Relaxed structures from a DFT study of cyclo[C(CH2CH3)(SiI)CHCHCHCH] adsorbed on Co/Si-terminated CoSi2(110)

They can include metastable forms and reference structures, such as a clean host or a free molecule. Learned potentials proposed many of the starting structures, and made any amorphous part.

A slab (C7Co30H9ISi61), relaxed in rev-vdW-DF2 with the first 54 atoms held:
108
Lattice="11.3475 0 0 -3.7825 10.6985 0 0 0 25" pbc="T T F"
Co 0 0 6
Si 6.935 0.446 6
Si 9.456 1.337 6
Co 5.043 1.783 6
Si 0.63 2.229 6
Si 3.152 3.12 6
Co -1.261 3.566 6
Si 5.674 4.012 6
Si 8.195 4.904 6
Co 3.783 5.349 6
Si -0.63 5.795 6
Si 1.891 6.687 6
Co -2.522 7.132 6
Si 4.413 7.578 6
Si 6.935 8.47 6
Co 2.522 8.915 6
Si -1.891 9.361 6
Si 0.63 10.253 6
Si 1.261 0.446 7.891
Co 8.195 0.892 7.891
Si 3.783 1.337 7.891
Si 6.304 2.229 7.891
Co 1.891 2.675 7.891
Si 8.826 3.12 7.891
Si 0 4.012 7.891
Co 6.935 4.458 7.891
Si 2.522 4.904 7.891
Si 5.043 5.795 7.891
Co 0.63 6.241 7.891
Si 7.565 6.687 7.891
Si -1.261 7.578 7.891
Co 5.674 8.024 7.891
Si 1.261 8.47 7.891
Si 3.782 9.361 7.891
Co -0.63 9.807 7.891
Si 6.304 10.253 7.891
Co 0 0 9.783
Si 6.935 0.446 9.783
Si 9.456 1.337 9.783
Co 5.043 1.783 9.783
Si 0.63 2.229 9.783
Si 3.152 3.12 9.783
Co -1.261 3.566 9.783
Si 5.674 4.012 9.783
Si 8.195 4.904 9.783
Co 3.783 5.349 9.783
Si -0.63 5.795 9.783
Si 1.891 6.687 9.783
Co -2.522 7.132 9.783
Si 4.413 7.578 9.783
Si 6.935 8.47 9.783
Co 2.522 8.915 9.783
Si -1.891 9.361 9.783
Si 0.63 10.253 9.783
Co 8.199 0.896 11.581
Co 1.903 2.67 11.59
Si 2.501 4.892 11.646
Si -1.244 7.573 11.649
Si 1.208 8.492 11.644
Co -0.685 9.808 11.62
Si 1.243 0.462 11.694
Si 3.778 1.312 11.672
Si 6.297 2.193 11.687
Si 8.862 3.096 11.704
Si 0.017 3.989 11.698
Co 6.95 4.433 11.697
Si 5.079 5.798 11.665
Co 0.655 6.236 11.68
Si 7.567 6.685 11.707
Si 3.757 9.371 11.714
Si 6.299 10.266 11.723
Co 5.68 8.037 11.763
Co -0.025 0.206 13.543
Si 7.033 0.508 13.535
Si 5.577 3.912 13.486
Si 8.341 4.875 13.488
Co 3.761 5.245 13.474
Co -2.417 7.11 13.488
Si 4.248 7.572 13.498
Co 2.312 9.081 13.509
Si 9.299 1.276 13.602
Co 5.043 1.621 13.553
Si 0.87 2.321 13.63
Si 3.177 3.024 13.566
Co -1.168 3.424 13.584
Si -0.6 5.698 13.56
Si 7.023 8.518 13.619
Si -1.978 9.419 13.601
Si 1.784 6.813 13.657
Si 0.319 10.197 13.668
C 4.685 8.18 15.302
C 6.227 8.285 15.398
Si 3.093 5.83 15.479
H 4.204 9.157 15.455
H 6.555 9.193 15.945
C 6.593 7.051 16.168
H 7.626 6.739 16.333
C 4.221 7.146 16.367
H 2.357 9.303 16.632
C 5.516 6.435 16.686
H 1.491 7.803 17.02
I 1.996 4.407 17.206
H 5.552 5.55 17.326
C 2.264 8.499 17.38
C 3.592 7.786 17.623
H 4.333 8.496 18.035
H 1.895 8.957 18.309
H 3.457 7.003 18.387

A slab (C7Co30H9ISi61), relaxed in rev-vdW-DF2 with the first 54 atoms held:
108
Lattice="11.3475 0 0 -3.7825 10.6985 0 0 0 25" pbc="T T F"
Co 0 0 6
Si 6.935 0.446 6
Si 9.456 1.337 6
Co 5.043 1.783 6
Si 0.63 2.229 6
Si 3.152 3.12 6
Co -1.261 3.566 6
Si 5.674 4.012 6
Si 8.195 4.904 6
Co 3.783 5.349 6
Si -0.63 5.795 6
Si 1.891 6.687 6
Co -2.522 7.132 6
Si 4.413 7.578 6
Si 6.935 8.47 6
Co 2.522 8.915 6
Si -1.891 9.361 6
Si 0.63 10.253 6
Si 1.261 0.446 7.891
Co 8.195 0.892 7.891
Si 3.783 1.337 7.891
Si 6.304 2.229 7.891
Co 1.891 2.675 7.891
Si 8.826 3.12 7.891
Si 0 4.012 7.891
Co 6.935 4.458 7.891
Si 2.522 4.904 7.891
Si 5.043 5.795 7.891
Co 0.63 6.241 7.891
Si 7.565 6.687 7.891
Si -1.261 7.578 7.891
Co 5.674 8.024 7.891
Si 1.261 8.47 7.891
Si 3.782 9.361 7.891
Co -0.63 9.807 7.891
Si 6.304 10.253 7.891
Co 0 0 9.783
Si 6.935 0.446 9.783
Si 9.456 1.337 9.783
Co 5.043 1.783 9.783
Si 0.63 2.229 9.783
Si 3.152 3.12 9.783
Co -1.261 3.566 9.783
Si 5.674 4.012 9.783
Si 8.195 4.904 9.783
Co 3.783 5.349 9.783
Si -0.63 5.795 9.783
Si 1.891 6.687 9.783
Co -2.522 7.132 9.783
Si 4.413 7.578 9.783
Si 6.935 8.47 9.783
Co 2.522 8.915 9.783
Si -1.891 9.361 9.783
Si 0.63 10.253 9.783
Co 8.159 0.865 11.605
Si 6.327 2.24 11.644
Co 1.949 2.699 11.627
Co 6.945 4.461 11.647
Co 0.595 6.2 11.609
Si 7.552 6.677 11.646
Co 5.71 8.033 11.614
Si 1.264 0.492 11.71
Si 3.796 1.336 11.707
Si 8.823 3.079 11.694
Si 0.001 3.96 11.7
Si 2.532 4.952 11.691
Si 5.042 5.821 11.689
Si -1.266 7.571 11.708
Si 1.246 8.432 11.723
Si 3.792 9.326 11.677
Si 6.281 10.27 11.674
Co -0.632 9.809 11.789
Co 11.201 0.231 13.521
Co 5.103 1.846 13.519
Si 5.647 4.101 13.533
Si -0.675 5.673 13.536
Co 8.752 7.034 13.476
Co 2.638 8.704 13.531
Si -2.078 9.375 13.535
Si 6.903 0.349 13.56
Si 0.843 2.32 13.61
Si 3.136 3.231 13.565
Co 10.12 3.33 13.573
Si 8.248 4.77 13.575
Co 3.748 5.53 13.581
Si 1.66 6.587 13.609
Si 4.677 7.659 13.646
Si 6.929 8.575 13.579
Si 9.145 1.234 13.672
Si 0.746 10.24 13.652
C -1.412 9.349 15.363
Si 4.264 1.99 15.492
C 0.035 9.893 15.46
H -1.478 8.285 15.665
H 0.707 9.117 15.864
C -2.222 10.234 16.251
H -3.295 10.099 16.404
C 3.759 0.396 16.46
H 2.641 10.079 16.67
C 2.308 0.495 16.826
H 6.519 1.129 16.964
I 4.215 3.907 17.113
C 6.166 0.174 17.391
H 1.935 1.267 17.502
C 4.669 0.208 17.695
H 0.576 9.962 18.178
H 2.961 10.69 18.308
H 4.455 1.013 18.418

A slab (C7Co30H9ISi61), relaxed in rev-vdW-DF2 with the first 54 atoms held:
108
Lattice="11.3475 0 0 -3.7825 10.6985 0 0 0 25" pbc="T T F"
Co 0 0 6
Si 6.935 0.446 6
Si 9.456 1.337 6
Co 5.043 1.783 6
Si 0.63 2.229 6
Si 3.152 3.12 6
Co -1.261 3.566 6
Si 5.674 4.012 6
Si 8.195 4.904 6
Co 3.783 5.349 6
Si -0.63 5.795 6
Si 1.891 6.687 6
Co -2.522 7.132 6
Si 4.413 7.578 6
Si 6.935 8.47 6
Co 2.522 8.915 6
Si -1.891 9.361 6
Si 0.63 10.253 6
Si 1.261 0.446 7.891
Co 8.195 0.892 7.891
Si 3.783 1.337 7.891
Si 6.304 2.229 7.891
Co 1.891 2.675 7.891
Si 8.826 3.12 7.891
Si 0 4.012 7.891
Co 6.935 4.458 7.891
Si 2.522 4.904 7.891
Si 5.043 5.795 7.891
Co 0.63 6.241 7.891
Si 7.565 6.687 7.891
Si -1.261 7.578 7.891
Co 5.674 8.024 7.891
Si 1.261 8.47 7.891
Si 3.782 9.361 7.891
Co -0.63 9.807 7.891
Si 6.304 10.253 7.891
Co 0 0 9.783
Si 6.935 0.446 9.783
Si 9.456 1.337 9.783
Co 5.043 1.783 9.783
Si 0.63 2.229 9.783
Si 3.152 3.12 9.783
Co -1.261 3.566 9.783
Si 5.674 4.012 9.783
Si 8.195 4.904 9.783
Co 3.783 5.349 9.783
Si -0.63 5.795 9.783
Si 1.891 6.687 9.783
Co -2.522 7.132 9.783
Si 4.413 7.578 9.783
Si 6.935 8.47 9.783
Co 2.522 8.915 9.783
Si -1.891 9.361 9.783
Si 0.63 10.253 9.783
Co 8.189 0.896 11.608
Co 1.884 2.701 11.62
Si 7.524 6.68 11.643
Co 5.65 8.03 11.606
Si 1.242 0.451 11.658
Si 3.794 1.364 11.697
Si 6.296 2.219 11.688
Si 8.882 3.088 11.732
Co 6.981 4.443 11.662
Si 2.541 4.907 11.694
Si 5.055 5.788 11.694
Si -1.274 7.613 11.665
Si 1.262 8.479 11.689
Si 3.763 9.377 11.699
Co -0.629 9.832 11.665
Si 6.296 10.27 11.671
Si -0.038 4.002 11.779
Co 0.587 6.225 11.779
Si 2.02 6.734 13.446
Si 0.756 2.167 13.49
Si 3.155 3.101 13.541
Si 5.709 3.998 13.524
Co 8.691 7.238 13.49
Si -1.966 9.389 13.511
Si 0.644 10.253 13.517
Co 11.301 0.057 13.552
Si 6.989 0.484 13.58
Si 9.327 1.26 13.58
Co 5.055 1.786 13.571
Si 8.192 4.783 13.558
Co 3.822 5.342 13.57
Si -0.771 5.874 13.605
Si 4.467 7.615 13.555
Si 6.833 8.547 13.556
Co 2.527 8.938 13.57
Co -1.168 3.432 13.795
H 1.118 3.808 15.396
C 0.054 4.063 15.361
Si 8.226 6.283 15.407
C -0.331 5.523 15.481
H 0.469 6.178 15.861
C -0.937 3.28 16.068
H 10.468 2.206 16.242
C -1.592 5.545 16.393
C 9.457 4.112 16.616
H -0.326 8.049 16.802
I 6.326 6.435 17.029
H -2.057 8.309 17.092
H 8.592 3.775 17.192
C -1.151 7.833 17.5
C -1.351 6.333 17.706
H -0.463 5.894 18.195
H 9.145 6.16 18.384
H -0.92 8.323 18.456

A slab (C7Co30H9ISi61), relaxed in rev-vdW-DF2 with the first 54 atoms held:
108
Lattice="11.3475 0 0 -3.7825 10.6985 0 0 0 25" pbc="T T F"
Co 0 0 6
Si 6.935 0.446 6
Si 9.456 1.337 6
Co 5.043 1.783 6
Si 0.63 2.229 6
Si 3.152 3.12 6
Co -1.261 3.566 6
Si 5.674 4.012 6
Si 8.195 4.904 6
Co 3.783 5.349 6
Si -0.63 5.795 6
Si 1.891 6.687 6
Co -2.522 7.132 6
Si 4.413 7.578 6
Si 6.935 8.47 6
Co 2.522 8.915 6
Si -1.891 9.361 6
Si 0.63 10.253 6
Si 1.261 0.446 7.891
Co 8.195 0.892 7.891
Si 3.783 1.337 7.891
Si 6.304 2.229 7.891
Co 1.891 2.675 7.891
Si 8.826 3.12 7.891
Si 0 4.012 7.891
Co 6.935 4.458 7.891
Si 2.522 4.904 7.891
Si 5.043 5.795 7.891
Co 0.63 6.241 7.891
Si 7.565 6.687 7.891
Si -1.261 7.578 7.891
Co 5.674 8.024 7.891
Si 1.261 8.47 7.891
Si 3.782 9.361 7.891
Co -0.63 9.807 7.891
Si 6.304 10.253 7.891
Co 0 0 9.783
Si 6.935 0.446 9.783
Si 9.456 1.337 9.783
Co 5.043 1.783 9.783
Si 0.63 2.229 9.783
Si 3.152 3.12 9.783
Co -1.261 3.566 9.783
Si 5.674 4.012 9.783
Si 8.195 4.904 9.783
Co 3.783 5.349 9.783
Si -0.63 5.795 9.783
Si 1.891 6.687 9.783
Co -2.522 7.132 9.783
Si 4.413 7.578 9.783
Si 6.935 8.47 9.783
Co 2.522 8.915 9.783
Si -1.891 9.361 9.783
Si 0.63 10.253 9.783
Co 8.218 0.874 11.616
Co 5.681 8.055 11.644
Co -0.636 9.829 11.635
Si 1.217 0.436 11.742
Si 3.838 1.343 11.742
Si 6.296 2.182 11.732
Co 1.916 2.657 11.65
Si 8.836 3.105 11.685
Si 0.005 4.007 11.667
Co 6.911 4.43 11.658
Si 2.522 4.907 11.662
Si 5.027 5.814 11.678
Co 0.63 6.248 11.662
Si 7.557 6.676 11.674
Si -1.274 7.58 11.665
Si 1.261 8.476 11.669
Si 3.757 9.364 11.701
Si 6.363 10.282 11.793
Si 0.655 2.248 13.514
Co -1.247 3.541 13.536
Si 5.621 4.003 13.493
Si 8.223 4.899 13.509
Si -0.664 5.778 13.503
Si 1.906 6.71 13.532
Co 8.811 7.138 13.538
Si 4.372 7.583 13.52
Si 6.896 8.425 13.544
Si -1.888 9.351 13.499
Si 7.051 0.444 13.584
Si 9.405 1.313 13.588
Si 3.055 3.13 13.624
Co 3.762 5.338 13.55
Co 2.476 8.949 13.566
Si 0.499 10.13 13.644
Co 5.099 1.744 13.698
Co 0.044 0.009 13.841
Si 3.165 1.118 15.042
C -2.951 10.352 15.821
C 10.905 0.279 15.928
H -2.841 9.277 15.969
H 6.193 10.428 16.082
C 1.883 0.574 16.436
I 5.265 1.981 16.419
C -0.227 1.618 16.494
H 10.329 2.353 16.643
C 1.084 1.796 16.784
H 0.481 9.603 16.751
H -0.966 8.585 16.863
H 1.532 2.707 17.183
C -0.393 9.37 17.379
C -1.236 10.611 17.668
H 3.157 0.669 18.185
H -0.018 8.944 18.321
H -2.058 10.351 18.36

A slab (C7Co30H9ISi61), relaxed in rev-vdW-DF2 with the first 54 atoms held:
108
Lattice="11.3475 0 0 -3.7825 10.6985 0 0 0 25" pbc="T T F"
Co 0 0 6
Si 6.935 0.446 6
Si 9.456 1.337 6
Co 5.043 1.783 6
Si 0.63 2.229 6
Si 3.152 3.12 6
Co -1.261 3.566 6
Si 5.674 4.012 6
Si 8.195 4.904 6
Co 3.783 5.349 6
Si -0.63 5.795 6
Si 1.891 6.687 6
Co -2.522 7.132 6
Si 4.413 7.578 6
Si 6.935 8.47 6
Co 2.522 8.915 6
Si -1.891 9.361 6
Si 0.63 10.253 6
Si 1.261 0.446 7.891
Co 8.195 0.892 7.891
Si 3.783 1.337 7.891
Si 6.304 2.229 7.891
Co 1.891 2.675 7.891
Si 8.826 3.12 7.891
Si 0 4.012 7.891
Co 6.935 4.458 7.891
Si 2.522 4.904 7.891
Si 5.043 5.795 7.891
Co 0.63 6.241 7.891
Si 7.565 6.687 7.891
Si -1.261 7.578 7.891
Co 5.674 8.024 7.891
Si 1.261 8.47 7.891
Si 3.782 9.361 7.891
Co -0.63 9.807 7.891
Si 6.304 10.253 7.891
Co 0 0 9.783
Si 6.935 0.446 9.783
Si 9.456 1.337 9.783
Co 5.043 1.783 9.783
Si 0.63 2.229 9.783
Si 3.152 3.12 9.783
Co -1.261 3.566 9.783
Si 5.674 4.012 9.783
Si 8.195 4.904 9.783
Co 3.783 5.349 9.783
Si -0.63 5.795 9.783
Si 1.891 6.687 9.783
Co -2.522 7.132 9.783
Si 4.413 7.578 9.783
Si 6.935 8.47 9.783
Co 2.522 8.915 9.783
Si -1.891 9.361 9.783
Si 0.63 10.253 9.783
Si 6.334 2.242 11.621
Co 1.865 2.674 11.622
Co 6.922 4.462 11.587
Co 0.669 6.247 11.594
Co 5.692 8.001 11.641
Si 1.243 0.441 11.714
Co 8.212 0.9 11.684
Si 3.751 1.322 11.675
Si 8.819 3.159 11.688
Si -0.013 4.042 11.689
Si 2.555 4.93 11.728
Si 5.003 5.777 11.743
Si 7.561 6.657 11.668
Si -1.237 7.543 11.704
Si 1.277 8.48 11.716
Si 3.812 9.348 11.653
Si 6.291 10.224 11.651
Co -0.651 9.788 11.798
Si 6.848 0.439 13.496
Si 9.476 1.476 13.538
Co 5.066 1.852 13.468
Si 0.538 2.277 13.525
Si 2.984 3.12 13.504
Si 5.698 4.025 13.52
Co 8.848 6.838 13.508
Co 2.624 8.898 13.513
Co 7.46 10.697 13.498
Co 10.011 3.752 13.568
Si -0.402 5.876 13.603
Si 1.885 6.699 13.557
Si 4.491 7.56 13.576
Si 6.983 8.356 13.582
Si -2.02 9.191 13.563
Si 7.941 4.758 13.683
Co 3.779 5.312 13.698
Si 0.684 10.309 13.669
Si 4.1 2.104 15.368
C -1.421 9.375 15.413
C -0.028 10.043 15.51
H -1.425 8.347 15.82
H 0.708 9.358 15.963
C -2.336 10.283 16.169
H -3.406 10.089 16.277
C 3.57 0.594 16.45
I 3.9 4.535 16.411
C 2.096 0.635 16.703
H 2.489 10.489 16.873
H 6.234 1.549 17.093
H 1.63 1.433 17.286
C 5.917 0.592 17.541
C 4.404 0.534 17.746
H 0.345 10.299 18.268
H 4.087 1.361 18.407
H 6.444 0.487 18.5
